Computed values

PtNi3 (space group C2/m), (110) surface, film thickness 8.8 Å by PET-OMat-S (machine-learned potential) -> surface energy σ 2.24 J/m^2
TiFe (space group Pm-3m), (110) surface, 8.2 Å film by DFT (r2SCAN) -> surface energy σ 2.95 J/m^2
Ge2SiC (space group Pmn21), (100) surface, film thickness 4.6 Å by DFT-LDA (remark: doubtful: it includes the strain energy of another functional's geometry) -> surface energy σ 1.59 J/m^2
CSi7 (space group Amm2), neutral C monovacancy, Si-rich environment, 32 atoms per supercell by DFT (PBEsol) -> E_f 2.43 eV
Cu2SO, two-dimensional (2D) nanosheet by MACE-MPA-0 (machine-learned potential) (remark: doubtful: the cell and its end members may not have kept one structure) -> enthalpy of mixing from the two-dimensional end members CuO and CuS of the same structure type 142.4 meV atom⁻¹
MoRe3S4Te4 (space group R3m) by PW91 -> mean density of states in a window of roughly ±0.4 eV centred on EF 0.257 states/eV per atom
NaLiVBiO6 (space group R3) by PET-MAD-S 1.6 (machine-learned potential) -> Voigt–Reuss–Hill shear modulus 35.31 GPa, Young's modulus (Voigt–Reuss–Hill average) 86.79 GPa, stiffness matrix element C11 190.8 GPa, stiffness matrix element C12 84.83 GPa, stiffness matrix element C13 6.92 GPa, stiffness matrix element C33 46.39 GPa
Ga (space group Cmce), (010) surface, 7.6 Å film by DFT-LDA -> mean density of states in a window of roughly ±0.2 eV centred on EF 0.568 states/eV per atom
SnSi2Ge3 (space group Imm2), (010) surface, 6.1 Å film with H-terminated surfaces by DFT (PBEsol) -> conduction band minimum below the vacuum level 3.35 eV
RhPtPb4 (space group Cmme), (110) surface, film thickness 5.1 Å by DFT (PBE) -> surface energy σ 0.51 J/m^2
GaFeO3 (space group R32), Cd atom occupying a Ga lattice site, 1-in-8 replacement by DFT (PBE) (remark: not the ground state) -> unit-cell parameter a 5.095 Å, lattice parameter c 13.89 Å, average bond length at the dopant site (6 nearest neighbors) 2.274 Å, volume change per atom 0.474 %
ordered In1.5Ga0.5O3 (space group R3) by GW (G₀W₀@PBEsol) -> theoretical band-gap energy 2.22 eV
A-type scandium sesquioxide by DFT (PBE) -> theoretical band-gap energy 3.48 eV; vs experiment: Sc2O3 (cubic, Ia-3): band gap 6.0 eV
Pd2Ni3 (space group C2/m), (100) surface, film thickness 7.4 Å by PET-OMat-S (machine-learned potential) -> surface energy σ 1.90 J/m^2
HfNi4As2, slab cut parallel to the (001) plane, roughly 8 angstroms thick, using the ordered phase's crystallographic axes, outermost nickel atoms replaced by platinum by DFT (PBE) -> theoretical band-gap energy 0.00 eV
Ga2AlAs3 (space group P3m1), Te atom occupying an As lattice site (next to 3 Al and 1 Ga), 1-in-12 replacement by PBE+D3(BJ) (remark: doubtful: it includes the strain energy of another functional's geometry) -> substitution energy E_sub 0.93 eV
Ba6SiGeO10 (space group I-42m), neutral O monovacancy (next to 1 Si), cell size N_atoms = 36 by DFT (PBE) -> avg. 1NN radial relaxation around the defect (+ outward, − inward) -0.086 Å, displacement d_max of the most displaced host atom 0.121 Å
B2 AuZn (space group Pm-3m), (110) surface, 6.7 Å film by WC -> electron work function 4.77 eV
Sb2Ga2YN5 (space group I-4m2) by DFT (PBE) (remark: doubtful: it includes the strain energy of another functional's geometry) -> E_f 0.11 eV atom⁻¹
ordered SnS1.5Se0.5 (space group R-3m), Bi atom occupying a Se lattice site, 1-in-4 replacement by PBEsol+D3(BJ) (remark: doubtful) -> total spin moment ms of the cell 0.332 μ_B, largest on-site spin moment 0.089 μ_B
TiMo (space group Cmmm), neutral Ti vacancy, 32-atom cell by DFT-LDA (remark: doubtful: a label or description may not fit the structure that was computed) -> avg. 1NN radial relaxation around the defect (+ outward, − inward) -0.033 Å
HfSSe (space group P21/m), two-dimensional (2D) nanosheet, 1-layer slab by HSEsol -> conduction band minimum below the vacuum level 4.95 eV
Ca3MgSi2 (space group Pn-3m) by MACE-MPA-0+D3(BJ) (machine-learned potential) -> E_f -0.35 eV atom⁻¹
ordered Sc0.75In0.25N (space group P21/m), (010) surface, film thickness 4.9 Å by DFT (PBE) -> conduction band minimum below the vacuum level 3.23 eV